Simulation summary

We ran r²SCAN with a full core hole on an O atom (neighbours Ga at 1.86 Å (which has 4 O), Ga at 2.04 Å (5 O), Zn at 2.14 Å (5 O), In at 2.41 Å (6 O); 2.33 Å from the defect) at an O vacancy (charge +2; the missing O was bonded to 2 Ga and 1 Zn; nearest metals Ga at 2.0 Å, Zn at 2.2 Å, Ga at 2.2 Å, Ga at 2.9 Å and Ga at 2.9 Å) in amorphous oxide with a metal composition of In:Ga:Zn = 1:3:2 (remark: such values missed their lab check; a learned potential made the glass) and found that its O K-edge absorption onset shift relative to the same atom without the defect is 0.19 eV and its E_centroid(with defect) − E_centroid(without defect) for the same atom's O K-edge absorption is -0.11 eV. When N2H4* → NH2NH* + H* on Ir(111) already carrying 2.9 × 10¹⁴ CH2CHCH2/cm² (1.03 nm² cell) is calculated with rev-vdW-DF2 (remark: not checked against measurements; the layer rearranges into a higher form than its reference, and a lower one may exist), the energy of reaction with all species adsorbed separately is -0.41 eV. When the etch step *RuO2 + *O → RuO3(g) (the Ru is an adatom, and takes O from the terrace) on (10-10) surface of ruthenium carrying 1.1 O per nm² on the terrace (0.92 nm² cell) is calculated with transition-state theory on r²SCAN+rVV10 (remark: not checked against measurements; a higher saddle may lie on the way; its electronic state is in doubt; r2SCAN+rVV10's magnetism here may be an artefact; the products lie above the transition state; the saddle may be that of another motion), the decimal logarithm of the rate constant for surmounting the barrier (s⁻¹) at T = 25 °C is 0.8, the decimal logarithm of the rate constant for surmounting the barrier (s⁻¹) at T = 250 °C is 6.0 and the decimal logarithm of the rate constant for surmounting the barrier (s⁻¹) at T = 600 °C is 8.7. When Zn diffusion along the coincidence interface of Ir(111) with Ti-terminated TiN(111) (matched at 16:13 surface cells, rotated by 13.9°, TiN strained by 0.8% and 0.8%) is calculated with r2SCAN meta-GGA (remark: this method missed its lab check; an idealized interface; metastable, as the host can rebuild around the defect), the segregation energy relative to the most stable site in bulk Ir (negative = favourable) is -0.20 eV. When an In atom (bonded to 4 O; 3.43 Å from the defect) at an O vacancy with one H 3.7 Å away (charge -1; as H on metal; the missing O was bonded to 2 In and 2 Zn; the metals nearest to the vacant site are Zn at 1.8 Å, In at 2.0 Å, Zn at 2.3 Å, In at 2.7 Å and In at 3.4 Å) in amorphous oxide with a metal composition of In:Ga:Zn = 5:1:6 is calculated with LAK on r²SCAN geometries (remark: such values missed their lab check, which had only other elements; a learned potential made the glass; it may ionize in a larger cell; metals trap two of the electrons, and in HSE06 such forms are almost never as stable as charge +1; the sign means little, as η is near 1), the quadrupole coupling constant C_Q of ¹¹⁵In is -222 MHz. When substitutional Si on the P site at the P-core 30° Shockley partial in aluminum phosphide (AlP) [F-43m] (Burgers vector 1/6⟨112⟩, line along ⟨110⟩, glide plane (111), core structure: glide set, with its core atoms paired along the line, one defect per 15.5 Å of line) is calculated with r2SCAN meta-GGA (remark: not checked against measurements), the (+1/0) transition level above the bulk valence band maximum for the defect in bulk material is 0.05 eV and the (0/-1) transition level above the bulk valence band maximum for the defect in bulk material is 0.49 eV. We ran HSE06 on r²SCAN+rVV10 geometries on a 6-layer stack of WSe2 in AbA CaC BcB CaC AbA BcB stacking (sites lettered from the bottom, anions in capitals) (remark: not checked against measurements) and found that its average electrostatic potential at the atoms of layer 2 relative to those of layer 1 (layers numbered from the bottom) is 53.0 mV, its average electrostatic potential at the atoms of layer 3 relative to those of layer 2 (layers numbered from the bottom) is 46.1 mV, its average electrostatic potential at the atoms of layer 4 relative to those of layer 3 (layers numbered from the bottom) is -45.9 mV, its average electrostatic potential at the atoms of layer 5 relative to those of layer 4 (layers numbered from the bottom) is -46.9 mV and its average electrostatic potential at the atoms of layer 6 relative to those of layer 5 (layers numbered from the bottom) is -52.8 mV. When interstitial N in the Rh(100) subsurface (the most weakly bound atom of an adsorbed layer of 10.4 N atoms/nm² (6 per cell), with the others left on the surface, most stable site up to 2.15 Å deep) is calculated with rev-vdW-DF2 (remark: a whole plane shifted sideways, so it may depend on the slab's size; metastable, as a structure with one of the layer's atoms under the surface lies lower), the z(N) − z(top atoms of clean surface) is -0.61 angstrom, the nearest-neighbor N–Rh distance is 1.88 angstrom, the distance d_N–N to the nearest neighbouring N of the overlayer is 3.21 angstrom and the QTAIM charge of N is -0.74 e. We ran PBEsol on r²SCAN geometries on aluminum diffusing by the vacancy mechanism in trimolybdenum silicide (Mo3Si) [Pm-3n] (on Mo's site, paired with a vacancy of Mo) (remark: not checked against measurements) and found that its solute–vacancy binding energy (positive = attractive) is 0.39 eV. When a C atom (bonded to N and 3 C; one of 2 alike) of intact adsorbed W(NtBu)2(NMe2)2 on bare NiSi(010), in the setting Pnma, whose b is the shortest axis (coverage 0.44 per nm²) is calculated with r²SCAN ΔSCF on r²SCAN+rVV10 geometries (remark: not checked against measurements; the thin slab distorts; the surface is metastable, as it has a lower form; partly dissociated, with a bond stretched by over 18%), the core-level C 1s binding-energy shift (relative to C bonded to N and 3 C in gaseous W(NtBu)2(NMe2)2, after adding the adsorbate-free surface's work function) is -0.12 eV, the initial-state part of the C 1s shift (relative to C bonded to N and 3 C in gaseous W(NtBu)2(NMe2)2, after adding the adsorbate-free surface's work function) is 1.66 eV and the final-state (screening) part of the C 1s shift (relative to C bonded to N and 3 C in gaseous W(NtBu)2(NMe2)2, after adding the adsorbate-free surface's work function) is -1.78 eV. We ran RPBE on a Ge dangling bond (backed by two Si and one Ge) near the interface of SiO2 on relaxed Si0.75Ge0.25(001) (0.9 Å into the Si0.75Ge0.25 from interface 1, total charge 0, reaction: Ge• + NH3 → Ge-NH2 + H) (remark: one path at one site in one model; the bonds that change differ from those named; the released atom ends up bonded, not free; no saddle lies above both ends; not checked against measurements) and found that its reverse barrier is 0.00 eV. We ran HSE06 ΔSCF on r²SCAN geometries on a metal with a share of the trapped electrons at interstitial H (charge -1; with two electrons trapped on metals) in amorphous oxide with a metal composition of In:Ga:Zn = 3:1:1 (remark: not checked against measurements; a learned potential made the glass; most sites may ionize in a larger cell; some sites aren't minima in HSE06; some sites include a lasting rearrangement of the glass; most sites are probably less stable than at charge +1) and found that its site-to-site variation (1σ) in the Zn 2p core-level shift across the 8 sites where the atom in question is Zn is 0.21 eV. When vacancy-compensated Mg-doped Pca2₁ HfO2, Mg on 6.25% of cation sites and vacancies on 3.12% of O sites ((001) film at -2% biaxial strain, one quasi-random Hf30Mg2O62 cell, single domain, axis 1 the long one and 3 along the polarization as counted from fluorite) is calculated with r²SCAN+rVV10 (remark: not checked against measurements), the piezoelectric coefficient e33 is -0.12 C m⁻², the piezoelectric coefficient e31 is 0.28 C m⁻², the piezoelectric coefficient e32 is -1.19 C m⁻², the piezoelectric coefficient e15 is 0.32 C m⁻² and the piezoelectric coefficient e24 is 1.00 C m⁻². We ran r2SCAN meta-GGA on P_{Si}-N_{i} in 4H-silicon carbide [P63mc] (in its lowest form at each charge) (remark: not checked against measurements) and found that its minimum principal component of the elastic dipole tensor, charge state +1, Fermi level at the valence band maximum (positive for expansion) is 2.4 eV, its middle of the three eigenvalues of the elastic dipole P, charge state q = +1, Fermi level pinned at the VBM, P > 0 for expansion is 6.0 eV and its highest principal component of the elastic dipole tensor, P_max (charge state +1, Fermi level at the valence band maximum, positive for expansion of the host) is 29.6 eV. We ran r2SCAN meta-GGA on interstitial gold diffusion in anatase (titanium dioxide) (path: the lowest for long-range travel, charge +3) (remark: not checked against measurements) and found that its Em(ΔV/V0 = -1.5%, hydrostatic strain) is 1.834 eV, its Em(ΔV/V0 = +1.5%, hydrostatic strain) is 1.719 eV, its Em at -2% biaxial (001) in-plane strain is 1.692 eV, its Em at +2% biaxial (001) in-plane strain is 1.784 eV, its migration energy at -1% strain under uniaxial stress along [100], most favorable orientation is 1.676 eV and its migration energy at +1% strain under uniaxial stress along [100], most favorable orientation is 1.699 eV. We ran r2SCAN meta-GGA on Si_{Al}-V_{N} in w-aluminum nitride (net spin 0 μB at charge +2 and 1 μB at charge +1) (remark: the pair isn't bound at some charges; such barriers missed their lab check, and real ones can be far lower) and found that its Marcus barrier height for electron trapping at the defect with charge +2 is 0.64 eV, its Eb,p (classical, CC diagram, q = +1 before capture) is 1.03 eV and its Marcus barrier for valence-band hole capture by the +1 charge state is 0.76 eV. When an O atom (bonded to 4 Zr at 2.08 to 2.36 Å; 2.3 Å from the defect's centre; 5.9 Å into the amorphous ZrO2 from the interface) at an O vacancy (charge 0; 5.6 Å into the amorphous ZrO2 from the interface) in a stack of amorphous Al2O3 with an amorphous ZrO2 overlayer is calculated with PBEsol ΔSCF on HSE06 geometries (remark: atoms' shifts narrowly missed their lab check; one small model of the interface), the core-level shift (CLS) of O 1s from its mean binding energy inside the pristine (defect-free) amorphous ZrO2 is 0.54 eV, the initial-state term of the O 1s XPS chemical shift, measured from the mean peak position within the amorphous ZrO2 layer of the model without the defect is 0.58 eV and the final-state term in ΔEB(O 1s), taking the interior mean of the defect-free amorphous ZrO2 as zero is -0.04 eV. When iPrOH adsorbed on bare GaN(10-10) (coverage 1.01 per nm², intact) is calculated with rev-vdW-DF2//r²SCAN+rVV10 (remark: not checked against measurements; at best metastable, as a reacted form is lower in r2SCAN+rVV10), the adsorption energy (negative if bound) is -1.64 eV. We ran rev-vdW-DF2 on the surface reaction SiH3Cl_ad → SiH3_ad + Cl_ad on Si-terminated NbSi2(10-12) in the presence of 5.2 coadsorbed I per nm² (1.53 nm² cell) (remark: this method missed its lab check on clean surfaces' barriers; the saddle has no imaginary mode on a rigid slab; the surface itself rearranges; the layer rearranges into a higher form than its reference, and a lower one may exist; it binds differently on the clean surface) and found that its coverage-induced shift of the transition-state energy from its clean-surface value, both relative to the gas phase is 0.62 eV. We ran HISS on the point defect H_{i} in h-boron nitride [P63/mmc] (net spin 0 μB at charge +1 and 1 μB at charge 0) (remark: one charge is never the lowest (negative U); the carrier changes its orbital on the way; such barriers missed their lab check, and real ones can be far lower) and found that its Eb,p (classical, CC diagram, q = 0 before capture) is 0.23 eV. When F on O's site next to N on O's site in hexagonal La2O3 [P-3m1] (charge -2, on the O site with 6 La at 2.73 Å and the O site with 4 La at 2.37 to 2.45 Å, atom: F with 6 La at 2.70 to 2.98 Å, 5 O at 2.96 to 3.10 Å and 1 N at 3.11 Å, part of the defect) is calculated with r²SCAN ΔSCF (remark: such values missed their lab check, which had only other elements), the initial-state component of the F 1s XPS chemical shift, referenced to fluorine substituting for oxygen in the +1 charge state is -0.42 eV. When the reaction SiF* + H* → HF* + Si* on Si-terminated ZrSi2(021) (axes c < a < b) is calculated with harmonic transition-state theory on rev-vdW-DF2 (remark: this method missed its lab check on barriers), the log10(kf/s⁻¹) at 200 °C, per site at unit coverages is -11.2, the log10(kf/s⁻¹) at 300 °C, per site at unit coverages is -7.0, the log10(kf/s⁻¹) at 400 °C, per site at unit coverages is -4.0 and the log10(k_rev/s⁻¹) at 300 °C, per site at unit coverages is 7.0. We ran r²SCAN+rVV10 on r²SCAN geometries on an extra Ag atom in amorphous La2Si2O7 (charge +1, Fermi level at mid-gap, mean over cells' lowest sites) (remark: not checked against measurements; a learned potential made the glass; the glass settled further in some cells) and found that its solution energy relative to bulk Ag is 0.92 eV and its E_sol (ref. free Ag atom) is -2.25 eV. We ran r²SCAN-D4//ωB97X-D3(BJ) on the gas-phase protolysis SiH3N(CH3)2 + HN(CH3)2 → SiH2(N(CH3)2)2 + H2 (remark: the same calculation in ωB97M-V missed its lab check on activation energies) and found that its enthalpy of activation at 298 K (singlet pathway, from separated reactants) is 103.0 kJ mol⁻¹.